Formula & Space group & System & experiment & Functional & Remark & Electron effective mass m* [m_e] \\
\hline
GeSiO₂S₂ & C2 & +0.75% [010]/[100] shear strain & - & GGA-PBEsol & doubtful & 0.93 \\
Al₂PAs & Pm & - & - & PBE+D3 & - & 0.32 \\
HfGeTi₂O₈ & Pmm2 & -3% (001) biaxial strain & - & r²SCAN+rVV10 & doubtful & 3.69 \\
MnBi2S4 & R-3m & - & - & LDA & doubtful & 1.35 \\
Mo₃WS₈ (molybdenum tungsten sulfide) & Imm2 & +1% [100] uniaxial strain & - & LDA & doubtful & 0.56 \\
InGaAs2 & P-4m2 & on the lattice of InGaP2 & - & r²SCAN & - & 0.07 \\
LiBiO₂ (lithium bismuth oxide) & R3̄m & - & - & r²SCAN & - & 0.41 \\
BN & Fmm2 & - & - & r²SCAN+rVV10 & - & 0.46 \\
CsBaI3 & Pnma & -0.75% uniaxial strain along [001] & - & GGA-PBEsol & - & 0.93 \\
SnGeSiN₄ & Pm & +1.8% [010]/[001] shear strain & - & GGA-PBE & - & 0.26 \\
CuC₅N₃H₄S & P2₁ & -1% (001) biaxial strain & - & PBE+D3(BJ) & doubtful & 7.29 \\
YSc₃InN₅ (yttrium scandium indium nitride) & Cm & -1.5% (010) biaxial strain & - & GGA-PBEsol & - & 0.40 \\
ZnO (zinc oxide) & - & - & electron mass 0.28 m_e (wurtzite, isotropic) & PW91 & - & 0.16 \\
Ga6Al2PAs7 & P3m1 & - & - & GGA-PBEsol & - & 0.07 \\
CuGaPCl & I2₁2₁2₁ & (001) plane strained biaxially by -1.5%, remaining dimensions unchanged & - & GGA-PBE & - & 0.18 \\
CuSbBr₄ & - & two-dimensional (2D) nanosheet & - & AM05 & - & 0.37 \\
Na2As2SnS6 & P-3 & - & - & GGA-PBE & - & 0.39 \\
HfTi3O8 & Cm & +1.2% biaxial strain in the (001) plane & - & GFN1-xTB (tight binding) & - & 2.28 \\
YScAlN₃ (yttrium scandium aluminum nitride) & I4mm & - & - & GGA-PBEsol & doubtful: the gap is so narrow that the bands may be inverted & 0.18 \\
ZnCd₃Te₄ (zinc cadmium telluride) & P4̄3m & - & - & mBJ & - & 0.14 \\
CsRbCl₂ (cesium rubidium chloride) & P4/mmm & - & - & PBE+D3(BJ) & - & 0.37 \\
Ga₂AsP & Cm & +2% [001] uniaxial strain & - & GGA-PBEsol & - & 0.07 \\
K₂O₆IBr & Cm & - & - & GGA-PBEsol & - & 0.46 \\
SnPt₂S₂Te₃Se & - & two-dimensional (2D) nanosheet, uniaxially strained by +2.4% along a shortest lattice vector, transverse dimensions unchanged & - & r²SCAN+rVV10 & doubtful & 4.22 \\